First-principles data

hexagonal NbN(10-10) contact to GaSb(110) / r²SCAN+rVV10 with HSE06 band edges (remark: this method failed a lab check: a barrier's change between two metals on one substrate) / Ec − EF at the interface: 0.181 eV / EF − Ev at the interface: 0.433 eV
Ti(0001) contact to AlN(10-10) / r²SCAN+rVV10 with HSE06 band edges (remark: this method failed a lab check: a barrier's change between two metals on one substrate) / Ec − EF at the interface: 2.48 eV / EF − Ev at the interface: 3.17 eV
RuAl/AlGaAs2(110) Schottky contact / r²SCAN with HSE06 band edges (remark: this method failed a lab check: a barrier's change between two contacts on one III–V crystal; this method failed a lab check: a barrier's change between two nitrides or other such compounds on Si or Ge) / Ec − EF at the interface: 0.837 eV / EF − Ev at the interface: 0.902 eV
amorphous B0.7Y0.3O1.5 on GaN / r²SCAN with hybrid band edges (remark: a learned potential made the glass; this method failed a lab check: barrier for electrons) / electron injection barrier: 3.40 eV
Pd(110)–single-layer MoSSe (S side down) interface / r²SCAN+rVV10 with HSE06 band edges (remark: this method failed a lab check: a barrier's change between two contacts, against spectra) / Ec − EF at the interface: 0.781 eV / EF − Ev at the interface: 1.17 eV
VRh3(100) contact to RuAs2(101), fit 2 / r²SCAN+rVV10 with HSE06 band edges (remark: this method failed a lab check: a barrier's change between two metals on one substrate) / Ec − EF at the interface: 0.337 eV / EF − Ev at the interface: 0.661 eV
MoB2(10-14) contact to BaCu2Se2(100) / r²SCAN+rVV10 with HSE06 band edges (remark: this method failed a lab check: a barrier's change between two metals on one substrate) / Ec − EF at the interface: 1.13 eV / EF − Ev at the interface: 0.558 eV
Cu(111)–single-layer GeS interface / r²SCAN+rVV10 with HSE06 band edges (remark: this method failed a lab check: a barrier's change between two contacts, against spectra) / Ec − EF at the interface: 0.980 eV / EF − Ev at the interface: 1.42 eV
VN(100) contact to CuGaO2(01-12) / r²SCAN+rVV10 with HSE06 band edges (remark: this method failed a lab check: a barrier's change between two metals on one substrate) / Ec − EF at the interface: 0.863 eV / EF − Ev at the interface: 1.58 eV
TaMoN(001) contact to ZnGa2Te4(001), fit 2 / r²SCAN+rVV10 with HSE06 band edges (remark: this method failed a lab check: a barrier's change between two metals on one substrate) / Ec − EF at the interface: 0.627 eV / EF − Ev at the interface: 0.912 eV
Co2MnGe(100) contact to AlGaAs2(001) [zincblende (100)], fit 3 / r²SCAN+rVV10 with HSE06 band edges (remark: this method failed a lab check: a barrier's change between two metals on one substrate) / Ec − EF at the interface: 1.30 eV / EF − Ev at the interface: 0.451 eV
monolayer ZrNCl on Ti3C2Cl2 / r²SCAN+rVV10 with HSE06 band edges (remark: this method failed a lab check: a barrier's change between two contacts, against spectra) / Ec − EF at the interface: 0.274 eV / EF − Ev at the interface: 2.61 eV